Calculated properties

We ran HISS on N on O's site with added F near the interface of amorphous SiO2 on amorphous InGaZnO4 (model 2) (6.4 Å into the amorphous InGaZnO4 from interface 1) (remark: one site in one model; shallow levels aren't counted; a nearby site is lower; a lower state of another sort isn't counted; includes a wider rearrangement of the stack; its depth differs with its charge) and found that its lowest-formation-energy charge state with the Fermi level at the valence band edge of amorphous InGaZnO₄ is 4 e and its equilibrium defect charge in the n-type limit, E_F = E_C of amorphous InGaZnO₄ is -2 e.